Calculated properties

When the F_N–In_Ga pair in wurtzite GaN (space group P6_3mc) is calculated with HSE06, the (2+/0) charge transition level above the VBM is 2.35 eV and the (2+/0) charge transition level below the CBM is 0.85 eV.

We ran r²SCAN with HSE06 band edges on Sm_Ca in Ca2TiO4 (space group Pnma) (site 4c at 0.22 0.25 0.49, in the growth that favours it most) (remark: further charges may be stable) and found that its energy of defect formation with the Fermi level at the gap centre is -0.96 eV.

We ran r2SCAN on a random alloy of B0.967Ir0.033As (space group F-43m) and found that its average B–As nearest-neighbor distance is 2.08 Å and its average Ir–As nearest-neighbor distance is 2.31 Å.

When a neutral Nd vacancy in NdPO4 (space group P21/c) (Nd-rich) is calculated with r2SCAN, the E_f is 16.55 eV.

When N_O in ScGeSbO6 (space group P4_2nm) (site 4c at 0.18 0.18 0.49, in the growth that favours it most) is calculated with r²SCAN with HSE06 band edges, the ΔEf(q = +1) with the Fermi energy at the VBM is 4.27 eV, the ΔEf(q = 0) with the Fermi energy at the VBM is 3.67 eV and the ΔEf(q = -1) with the Fermi energy at the VBM is 5.81 eV.

We ran r2SCAN on the Ag_Zn–S_O pair in B4 ZnO and found that its lowest energy found at a separation of 3.23 Å relative to the nearest-neighbor pair (charge state -1) is 0.02 eV, its lowest energy found at a separation of 3.79 Å relative to the nearest-neighbor pair (charge state -1) is 0.12 eV and its lowest energy found at a separation of 4.57 Å relative to the nearest-neighbor pair (charge state -1) is 0.21 eV.

When the (110) surface of Ru3Sn7 (space group Im-3m) (ending in half a plane of Sn over Ru) is calculated with r2SCAN, the directionally averaged tensile surface stress is 0.3 N/m.

We ran r2SCAN on HfRhCu2(001) (space group I4/mmm) (HfRh termination above 2 Cu) and found that its work function Φ is 4.52 eV.

We ran CCSD(T) embedded in RPA+ on F_i migration in Y2O3 (bixbyite, 1- charge state) (remark: this method missed its lab check) and found that its migration energy Em for 3D transport is 2.01 eV.

We ran r²SCAN with HSE06 band edges on Al_Be in HgBeSe2 (space group Pna2_1) (in the growth that favours it most) and found that its energy of defect formation with the Fermi level at the gap centre is -0.04 eV.

We ran r²SCAN+rVV10 with HSE06 band edges on V_Cd in AgCd2GaSe4 (space group I-42m) (in the growth that favours it most) (remark: further charges may be stable) and found that its ΔEf(q = +2) with the Fermi energy at the VBM is 1.96 eV, its ΔEf(q = -1) with the Fermi energy at the VBM is 1.99 eV and its ΔEf(q = -2) with the Fermi energy at the VBM is 2.71 eV.

We ran r²SCAN+U on CaMn(BO3)2(10-14) (space group R-3) (O termination above O and B) and found that its change in distance of the outermost O atoms from the slab midplane on relaxation is -0.25 Å.

We ran r²SCAN+rVV10 on BaGa2As2(10-1) (space group P2_1/c) (Ga termination above BaGaAs2) and found that its surface energy σ is 0.64 J/m².

When Ge3As2Te6(0001) (space group R-3m) (Te termination above As, from the bulk band edges) is calculated with HSE06, the electron affinity (EA) is 4.09 eV.

When WNiP2(10-14) (space group P6_3/mmc) (P termination above P and W2Ni2) is calculated with r2SCAN, the surface energy σ is 1.62 J/m².

We ran DD-RSH-CAM on interstitial H in ZnRhF5 (space group C2/c) and found that its (+/0) charge transition level above the VBM is 4.34 eV, its (+/0) charge transition level below the CBM is 2.30 eV, its (0/-) charge transition level above the VBM is 5.64 eV and its (0/-) charge transition level below the CBM is 1.00 eV.